Simulation summary

compound; space group; system; method; remark; result
zirconium titanate; Pmma; (100)-oriented surface, 5.8 Å film; DFT-r2SCAN; -; "nearest-neighbor distance averaged over all atoms 1.918 Å; slab thickness between the outermost nuclei 4.971 Å; separation of the closest pair of atoms 1.790 Å"
Bi4SSe5; -; Pb substituting for Bi (site 2 of 4) in a sheet, 1 in 8; DFT-PBE; doubtful: the moment doesn't fit the electron count, so bands are partly filled on this k-mesh; "total spin magnetic moment of the cell 0.778 μ_B; highest spin moment of any atom 0.160 μ_B"
Na2LiN3C3O3; Cm; -; PBE0@PBE; -; calculated bandgap energy 6.68 eV
Si3C2Ge; C2; -; SevenNet-0 (machine-learned potential); -; mean atomic volume 13.3 Å³ per atom
Ti5CN4; Immm; (010)-oriented surface, 8.5 Å film; PET-OMat-S (machine-learned potential); -; surface energy σ 1.13 J/m^2
NbW2SnS8; P-6m2; Se substituting for S (site 2 of 4), 1 in 24; PET-MAD-S 1.6 (machine-learned potential); doubtful: it includes the strain energy of another functional's geometry; energy of substitution 0.43 eV
Ti2GeO6; C222; -; DFT-r2SCAN; -; "ρ_calc 2.592 g/cc; nearest-neighbor distance averaged over all atoms 1.770 Å; unit cell dimension a 5.668 Å; b 9.680 Å; lattice constant c 6.174 Å; mean bond length at the Ti site for 4-fold coordination 1.808 Å"
Sc2Ge2Te5; P-3m1; antimony substituting for tellurium (Sb_Te) (next to 6 Ge), 1 in 20; MACE-MPA-0 (machine-learned potential); doubtful: it includes the strain energy of another functional's geometry; energy of substitution 0.60 eV
PbSnO2; P4/nmm; 2D sheet, 2 layers; r²SCAN+D3(BJ); -; ionization energy 5.59 eV
SnCuO2; P4mm; 2D sheet, 1 layer; DFT (LDA); doubtful; work function 5.53 eV
Ni3Te2; P21/m; (100)-oriented surface, 12.2 Å film; DFT-PBE; -; "nearest-neighbor distance averaged over all atoms 2.527 Å; slab thickness between the outermost nuclei 9.754 Å; separation of the closest pair of atoms 2.479 Å"
GeSSe; P3m1; -; PBE+D3(BJ); -; "second-order elastic constant C44 11.67 GPa; Poisson's ratio (Hill) 0.253"
Sc2AlN3; Immm; (001)-oriented surface, 13.7 Å film; PET-OMat-S (machine-learned potential); -; surface energy σ 2.52 J/m^2
InBP2; R3m; (11-20)-oriented surface, 7.4 Å film; DFT-PBE; -; "nearest-neighbor distance averaged over all atoms 2.096 Å; slab thickness between the outermost nuclei 6.595 Å; separation of the closest pair of atoms 1.925 Å"
SnSi3H; -; sheet, with F for the outermost H; DFT (LDA); -; ionization energy 7.10 eV
HZO; P21; (001)-oriented surface, 15.9 Å film; DFT-PBEsol; -; electron affinity 0.96 eV